Simulation summary

formula  space group  case  theory  remark  result
BaO3Ti  P4mm  tetragonal perovskite structure, in tension along [001], other stresses relaxed  r2SCAN meta-GGA  in r2SCAN the structure is unstable, or nearly so, even before it's strained  ε_trans along [100] at ε_axial = +1% -0.2 %; ε_trans along [100] at ε_axial = +2.5% -0.5 %; ε_trans along [100] at ε_axial = +5% -1.0 %; ε_trans along [100] at ε_axial = +7.5% -1.5 %; ε_trans along [100] at ε_axial = +8.1% -1.6 %; ε_trans along [100] at ε_axial = +8.8% -1.7 %
CaF2  Fm-3m  CaF2-type, under uniaxial tensile stress along [100]  r2SCAN meta-GGA  past the first instability in r2SCAN  lateral strain ε_lat normal to the plane containing the load axis and [010] at 27.5% longitudinal tensile strain -2.7 %; lateral strain ε_lat normal to the plane containing the load axis and [010] at 30% longitudinal tensile strain -2.6 %; lateral strain ε_lat normal to the plane containing the load axis and [010] at 32.5% longitudinal tensile strain -2.4 %; lateral strain ε_lat normal to the plane containing the load axis and [010] at 35% longitudinal tensile strain -2.1 %; lateral strain ε_lat normal to the plane containing the load axis and [010] at 37.5% longitudinal tensile strain -1.8 %; lateral strain ε_lat normal to the plane containing the load axis and [010] at 40% longitudinal tensile strain -1.5 %
Si2Ti  Fddd  C54 structure, axes b < a < c, in compression along [010], other stresses relaxed  r2SCAN meta-GGA  past the first instability in r2SCAN  transverse strain ε⊥ orthogonal to [100] and the load under an applied compressive strain of 14% 3.7 %; transverse strain ε⊥ orthogonal to [100] and the load under an applied compressive strain of 14.6% 4.2 %; transverse strain ε⊥ orthogonal to [100] and the load under an applied compressive strain of 15.3% 4.6 %; transverse strain ε⊥ orthogonal to [100] and the load under an applied compressive strain of 15.6% 4.9 %; transverse strain ε⊥ orthogonal to [100] and the load under an applied compressive strain of 16% 5.4 %
GaN  P63mc  ordered Al-for-Ga substitution (1 per 6 Ga sites), B4 parent lattice, cell formula Ga5AlN6, cell symmetry P31m, total charge 0, tensile axis [0001], uniaxial stress conditions  r2SCAN meta-GGA  -  lateral strain ε_lat normal to the plane containing the load axis and [2-1-10] at 13.6% longitudinal tensile strain -1.3 %; lateral strain ε_lat normal to the plane containing the load axis and [2-1-10] at 15% longitudinal tensile strain -1.2 %; lateral strain ε_lat normal to the plane containing the load axis and [2-1-10] at 17.5% longitudinal tensile strain -0.8 %
MoSi2  I4/mmm  C11b structure, in tension along [100], other stresses relaxed  r2SCAN meta-GGA  past the first instability in r2SCAN  lateral strain ε_lat normal to the plane containing the load axis and [010] at 15% longitudinal tensile strain -1.6 %; lateral strain ε_lat normal to the plane containing the load axis and [010] at 16.4% longitudinal tensile strain -1.7 %; lateral strain ε_lat normal to the plane containing the load axis and [010] at 17.5% longitudinal tensile strain -1.8 %; lateral strain ε_lat normal to the plane containing the load axis and [010] at 18.1% longitudinal tensile strain -1.8 %; lateral strain ε_lat normal to the plane containing the load axis and [010] at 18.8% longitudinal tensile strain -1.8 %; lateral strain ε_lat normal to the plane containing the load axis and [010] at 20% longitudinal tensile strain -1.6 %
AlN  P63mc  ordered Ga-for-Al substitution (1 per 2 Al sites), wurtzite phase, neutral AlGaN2 cell with P3m1 symmetry, Ga ordered in complete (0001) layers, under uniaxial tensile stress along [0001]  r2SCAN meta-GGA  -  ε_trans along [2-1-10] at ε_axial = +15% -1.2 %; ε_trans along [2-1-10] at ε_axial = +16.2% -1.1 %; ε_trans along [2-1-10] at ε_axial = +17.5% -1.0 %
Al2Pt  Fm-3m  CaF2-type, under uniaxial tensile stress along [111]  r2SCAN meta-GGA  past the first instability in r2SCAN  lateral strain ε_lat normal to the plane containing the load axis and [1-10] at 17.5% longitudinal tensile strain -5.9 %; lateral strain ε_lat normal to the plane containing the load axis and [1-10] at 20% longitudinal tensile strain -6.7 %; lateral strain ε_lat normal to the plane containing the load axis and [1-10] at 22.5% longitudinal tensile strain -7.3 %; lateral strain ε_lat normal to the plane containing the load axis and [1-10] at 25% longitudinal tensile strain -7.8 %; lateral strain ε_lat normal to the plane containing the load axis and [1-10] at 27.5% longitudinal tensile strain -8.2 %; lateral strain ε_lat normal to the plane containing the load axis and [1-10] at 30% longitudinal tensile strain -8.5 %
InP  F-43m  stretched along [111] with all other stress components relaxed to a constant 4 GPa hydrostatic pressure, stress and strain in excess of their hydrostatic values  r2SCAN meta-GGA  -  lateral strain ε_lat normal to the plane containing the load axis and [1-10] at 1% longitudinal tensile strain -0.3 %; lateral strain ε_lat normal to the plane containing the load axis and [1-10] at 2.5% longitudinal tensile strain -0.7 %; lateral strain ε_lat normal to the plane containing the load axis and [1-10] at 5% longitudinal tensile strain -1.3 %; lateral strain ε_lat normal to the plane containing the load axis and [1-10] at 7.5% longitudinal tensile strain -1.8 %; lateral strain ε_lat normal to the plane containing the load axis and [1-10] at 10% longitudinal tensile strain -2.2 %; lateral strain ε_lat normal to the plane containing the load axis and [1-10] at 12.5% longitudinal tensile strain -2.6 %
AsIn  F-43m  [111] tensile deformation with full transverse and shear relaxation  r2SCAN meta-GGA  -  ε_trans along [1-10] at ε_axial = +15% -2.0 %; ε_trans along [1-10] at ε_axial = +16.4% -2.0 %; ε_trans along [1-10] at ε_axial = +17.5% -2.0 %; ε_trans along [1-10] at ε_axial = +18.8% -1.9 %; ε_trans along [1-10] at ε_axial = +20% -1.8 %
HfO2  P21/c  baddeleyite cell with a < b < c and β = 100°, tensile strain along [001] under uniaxial-stress conditions  r2SCAN meta-GGA  -  lateral strain ε_lat normal to the plane containing the load axis and [010] at 1% longitudinal tensile strain 0.0 %; lateral strain ε_lat normal to the plane containing the load axis and [010] at 2.5% longitudinal tensile strain -0.2 %; lateral strain ε_lat normal to the plane containing the load axis and [010] at 5% longitudinal tensile strain -0.5 %; lateral strain ε_lat normal to the plane containing the load axis and [010] at 6.2% longitudinal tensile strain -0.6 %; lateral strain ε_lat normal to the plane containing the load axis and [010] at 7.2% longitudinal tensile strain -0.6 %; lateral strain ε_lat normal to the plane containing the load axis and [010] at 7.5% longitudinal tensile strain -0.6 %
CoSi2  Fm-3m  fluorite, under uniaxial compressive stress in the [100] direction  r2SCAN meta-GGA  -  lateral strain ε_lat parallel to [010] at 12% axial shortening 4.7 %
Al  Fm-3m  stretched along [111] with all other stress components relaxed to a constant 8 GPa hydrostatic pressure, stress and strain in excess of their hydrostatic values  r2SCAN meta-GGA  past the first instability in r2SCAN  lateral strain ε_lat normal to the plane containing the load axis and [1-10] at 20% longitudinal tensile strain -3.0 %; lateral strain ε_lat normal to the plane containing the load axis and [1-10] at 22.5% longitudinal tensile strain -3.3 %; lateral strain ε_lat normal to the plane containing the load axis and [1-10] at 25% longitudinal tensile strain -3.4 %; lateral strain ε_lat normal to the plane containing the load axis and [1-10] at 27.5% longitudinal tensile strain -3.6 %; lateral strain ε_lat normal to the plane containing the load axis and [1-10] at 30% longitudinal tensile strain -3.7 %; lateral strain ε_lat normal to the plane containing the load axis and [1-10] at 32.5% longitudinal tensile strain -3.9 %
Ir  Fm-3m  stretched along [111] with all other stress components relaxed to a constant 4 GPa hydrostatic pressure, stress and strain in excess of their hydrostatic values  r2SCAN meta-GGA  -  lateral strain ε_lat normal to the plane containing the load axis and [1-10] at 1% longitudinal tensile strain -0.2 %; lateral strain ε_lat normal to the plane containing the load axis and [1-10] at 2.5% longitudinal tensile strain -0.5 %; lateral strain ε_lat normal to the plane containing the load axis and [1-10] at 5% longitudinal tensile strain -0.9 %; lateral strain ε_lat normal to the plane containing the load axis and [1-10] at 7.5% longitudinal tensile strain -1.2 %
CSi  P63mc  4H structure, compressive strain applied along [2-1-10], other strain components free to relax  r2SCAN meta-GGA  -  lateral strain ε_lat parallel to [0001] at 12% axial shortening 0.7 %; lateral strain ε_lat parallel to [0001] at 14% axial shortening 0.7 %; lateral strain ε_lat parallel to [0001] at 16% axial shortening 0.8 %
GaAs  F-43m  in tension along [110], other stresses relaxed  r2SCAN meta-GGA  -  ε_trans along [001] at ε_axial = +15% -6.9 %; ε_trans along [001] at ε_axial = +17.5% -8.2 %; ε_trans along [001] at ε_axial = +20% -9.6 %; ε_trans along [001] at ε_axial = +22.5% -11.1 %; ε_trans along [001] at ε_axial = +25% -13.1 %; ε_trans along [001] at ε_axial = +27.5% -15.2 %
C  Fd-3m  in tension along [110], other stresses relaxed  r2SCAN meta-GGA  past the first instability in r2SCAN  ε_trans along [001] at ε_axial = +20% -1.8 %; ε_trans along [001] at ε_axial = +22.5% -1.9 %; ε_trans along [001] at ε_axial = +25% -2.1 %; ε_trans along [001] at ε_axial = +27.5% -2.3 %; ε_trans along [001] at ε_axial = +30% -2.6 %
CdTe  F-43m  [100] tensile deformation with full transverse and shear relaxation  r2SCAN meta-GGA  -  ε_trans along [010] at ε_axial = +30% -8.7 %
Cu  Fm-3m  in compression along [111], other stresses relaxed  r2SCAN meta-GGA  -  transverse strain ε⊥ orthogonal to [1-10] and the load under an applied compressive strain of 0.8% 0.2 %; transverse strain ε⊥ orthogonal to [1-10] and the load under an applied compressive strain of 2% 0.6 %; transverse strain ε⊥ orthogonal to [1-10] and the load under an applied compressive strain of 4% 1.2 %; transverse strain ε⊥ orthogonal to [1-10] and the load under an applied compressive strain of 6% 2.0 %; transverse strain ε⊥ orthogonal to [1-10] and the load under an applied compressive strain of 8% 3.0 %; transverse strain ε⊥ orthogonal to [1-10] and the load under an applied compressive strain of 10% 4.2 %
Si2W  I4/mmm  C11b structure, uniaxial compression along [100], all other stress components relaxed  r2SCAN meta-GGA  -  lateral strain ε_lat parallel to [010] at 0.8% axial shortening 0.2 %; lateral strain ε_lat parallel to [010] at 2% axial shortening 0.5 %; lateral strain ε_lat parallel to [010] at 4% axial shortening 1.0 %; lateral strain ε_lat parallel to [010] at 6% axial shortening 1.7 %; lateral strain ε_lat parallel to [010] at 8% axial shortening 2.4 %; lateral strain ε_lat parallel to [010] at 10% axial shortening 3.2 %
OZn  P63mc  B4 structure, tensile axis ∥ [10-10], uniaxial stress state  r2SCAN meta-GGA  -  ε_trans along [-12-10] at ε_axial = +13.8% -4.1 %; ε_trans along [-12-10] at ε_axial = +14.5% -3.9 %; ε_trans along [-12-10] at ε_axial = +15% -3.4 %
Si  Fd-3m  ordered alloy with B on 1 of 16 Si sites, neutral Si15B cell of symmetry F-43m, in tension along [111], other stresses relaxed  r2SCAN meta-GGA  -  lateral strain ε_lat normal to the plane containing the load axis and [1-10] at 15% longitudinal tensile strain -2.0 %; lateral strain ε_lat normal to the plane containing the load axis and [1-10] at 16.2% longitudinal tensile strain -2.0 %; lateral strain ε_lat normal to the plane containing the load axis and [1-10] at 17.5% longitudinal tensile strain -2.1 %; lateral strain ε_lat normal to the plane containing the load axis and [1-10] at 18.8% longitudinal tensile strain -2.1 %; lateral strain ε_lat normal to the plane containing the load axis and [1-10] at 20% longitudinal tensile strain -2.1 %
O2Si  P3121  α-quartz structure, uniaxial tension along [2-1-10], all other stress components relaxed  r2SCAN meta-GGA  past the first instability in r2SCAN  lateral strain ε_lat normal to the plane containing the load axis and [01-10] at 35% longitudinal tensile strain -14.0 %; lateral strain ε_lat normal to the plane containing the load axis and [01-10] at 36.2% longitudinal tensile strain -14.5 %
TaN  P-6m2  WC-type structure, under a constant hydrostatic pressure of 4 GPa, in tension along [2-1-10], other stresses relaxed, stress and strain counted from the hydrostatic state  r2SCAN meta-GGA  -  ε_trans along [0001] at ε_axial = +1% -0.1 %; ε_trans along [0001] at ε_axial = +2.5% -0.3 %; ε_trans along [0001] at ε_axial = +5% -0.6 %; ε_trans along [0001] at ε_axial = +7.5% -0.9 %; ε_trans along [0001] at ε_axial = +10% -1.2 %; ε_trans along [0001] at ε_axial = +12.5% -1.4 %
Rh  Fm-3m  under uniaxial compression along [100], all other stress components relaxed  r2SCAN meta-GGA  past the first instability in r2SCAN  lateral strain ε_lat parallel to [010] at 12% axial shortening 5.4 %; lateral strain ε_lat parallel to [010] at 13% axial shortening 6.1 %; lateral strain ε_lat parallel to [010] at 14% axial shortening 6.9 %
AlNi  Pm-3m  [111] tensile deformation with full transverse and shear relaxation  r2SCAN meta-GGA  -  lateral strain ε_lat normal to the plane containing the load axis and [1-10] at 1% longitudinal tensile strain -0.2 %; lateral strain ε_lat normal to the plane containing the load axis and [1-10] at 2.5% longitudinal tensile strain -0.5 %; lateral strain ε_lat normal to the plane containing the load axis and [1-10] at 5% longitudinal tensile strain -1.0 %; lateral strain ε_lat normal to the plane containing the load axis and [1-10] at 7.5% longitudinal tensile strain -1.4 %; lateral strain ε_lat normal to the plane containing the load axis and [1-10] at 10% longitudinal tensile strain -1.9 %; lateral strain ε_lat normal to the plane containing the load axis and [1-10] at 12.5% longitudinal tensile strain -2.4 %
InSb  F-43m  [111] tensile deformation with full transverse and shear relaxation  r2SCAN meta-GGA  -  ε_trans along [1-10] at ε_axial = +1% -0.2 %; ε_trans along [1-10] at ε_axial = +2.5% -0.5 %; ε_trans along [1-10] at ε_axial = +5% -1.0 %; ε_trans along [1-10] at ε_axial = +7.5% -1.4 %; ε_trans along [1-10] at ε_axial = +10% -1.7 %; ε_trans along [1-10] at ε_axial = +12.5% -1.9 %
LiNbO3  R3c  LiNbO3-type structure, in tension along [10-1-1], other stresses relaxed  r2SCAN meta-GGA  -  lateral strain ε_lat normal to the plane containing the load axis and [-12-10] at 1% longitudinal tensile strain -0.3 %; lateral strain ε_lat normal to the plane containing the load axis and [-12-10] at 2.5% longitudinal tensile strain -0.6 %; lateral strain ε_lat normal to the plane containing the load axis and [-12-10] at 5% longitudinal tensile strain -1.2 %; lateral strain ε_lat normal to the plane containing the load axis and [-12-10] at 7.5% longitudinal tensile strain -1.6 %; lateral strain ε_lat normal to the plane containing the load axis and [-12-10] at 8.8% longitudinal tensile strain -1.8 %; lateral strain ε_lat normal to the plane containing the load axis and [-12-10] at 10% longitudinal tensile strain -2.0 %
Ge  Fd-3m  stretched along [100] with all other stress components relaxed to a constant 4 GPa hydrostatic pressure, stress and strain in excess of their hydrostatic values  r2SCAN meta-GGA  -  lateral strain ε_lat normal to the plane containing the load axis and [010] at 1% longitudinal tensile strain -0.3 %; lateral strain ε_lat normal to the plane containing the load axis and [010] at 2.5% longitudinal tensile strain -0.7 %; lateral strain ε_lat normal to the plane containing the load axis and [010] at 5% longitudinal tensile strain -1.3 %; lateral strain ε_lat normal to the plane containing the load axis and [010] at 7.5% longitudinal tensile strain -1.9 %; lateral strain ε_lat normal to the plane containing the load axis and [010] at 10% longitudinal tensile strain -2.4 %; lateral strain ε_lat normal to the plane containing the load axis and [010] at 12.5% longitudinal tensile strain -2.8 %
Ru  P63/mmc  [10-10] tensile deformation with full transverse and shear relaxation  r2SCAN meta-GGA  -  ε_trans along [-12-10] at ε_axial = +1% -0.3 %; ε_trans along [-12-10] at ε_axial = +2.5% -0.6 %; ε_trans along [-12-10] at ε_axial = +5% -1.0 %; ε_trans along [-12-10] at ε_axial = +7.5% -1.4 %; ε_trans along [-12-10] at ε_axial = +10% -1.7 %; ε_trans along [-12-10] at ε_axial = +12.5% -1.9 %
MoP  P-6m2  WC-type structure, in tension along [2-1-10], other stresses relaxed  r2SCAN meta-GGA  -  lateral strain ε_lat normal to the plane containing the load axis and [0001] at 15% longitudinal tensile strain -4.4 %; lateral strain ε_lat normal to the plane containing the load axis and [0001] at 17.5% longitudinal tensile strain -5.5 %; lateral strain ε_lat normal to the plane containing the load axis and [0001] at 20% longitudinal tensile strain -6.7 %; lateral strain ε_lat normal to the plane containing the load axis and [0001] at 22.5% longitudinal tensile strain -8.0 %; lateral strain ε_lat normal to the plane containing the load axis and [0001] at 25% longitudinal tensile strain -11.1 %
AlRu  Pm-3m  [110] tensile deformation with full transverse and shear relaxation  r2SCAN meta-GGA  run without spin, though a magnetic state lies lower at the highest stress  ε_trans along [001] at ε_axial = +15% -3.2 %
O2Zr  P42/nmc  tetragonal structure, in tension along [001], other stresses relaxed  r2SCAN meta-GGA  past the first instability in r2SCAN  ε_trans along [100] at ε_axial = +5% -0.5 %; ε_trans along [100] at ε_axial = +7.5% -0.6 %; ε_trans along [100] at ε_axial = +10% -0.8 %; ε_trans along [100] at ε_axial = +12.5% -0.9 %; ε_trans along [100] at ε_axial = +15% -1.1 %; ε_trans along [100] at ε_axial = +17.5% -1.2 %